We ran DFT-PBEsol on the band of the antisymmetric C-H stretch of CH3 bonded to Si (6 modes per cell) at the reacting site before the step O-SiMe3* + SiH2Cl2 → O-SiH2Cl* + SiMe3Cl (earlier: SiMe3(NMe2) binds at O-H and loses NMe2 as HNMe2) on α-cristobalite SiO2(101) with 4.9 single silanols per nm² (1.6 nm² cell) (remark: such values missed their lab check in r2SCAN+rVV10) and found that its intensity-weighted ⟨ν̃_harm⟩ is 3036 cm^-1.